Computed values

| compound | system | method | remark | result |
|---|---|---|---|---|
| Si0.5Ge0.5(100)-(2×1) surface, each dimer atom capped by one F | etch step (*GeF)(*Si)2SiF + F(g) → (*GeF)(*Si)SiF2 + *Si• (F• breaking the Si-Si back bond), before the step the site Si has bonds of 1.59 (to F), 2.35 and 2.36 (to Si) and 2.47 Å (to Ge), 1.22 nm² slab cell | r2SCAN+rVV10 | its electronic state is in doubt; one random arrangement of the alloy | difference in zero-point vibrational energy between the product and the separated reactants 0.06 eV |
| SiO2(101) (α-cristobalite, 4.9 single silanols/nm²) | reaction O-AlCl2* + N2H4 → O-AlCl(NHNH2)* + HCl (co-reactant's ligand exchange; following O-H* + AlCl3 → O-AlCl2* + HCl; the grafted Al is bonded to one O and one OH of the surface), 1.63 nm² supercell | r2SCAN+rVV10 | - | ZPE correction to the reaction energy from separated reactants to separated products -0.09 eV |
| H-covered Ge(001)-2×1 | reaction SiH3(g) + H* → SiH4(g) (abstraction by a radical) at a surface Ge atom, 2.56 nm² surface cell | r2SCAN+rVV10 | - | ZPE correction to the reaction energy, separated reactants → separated products 0.07 eV |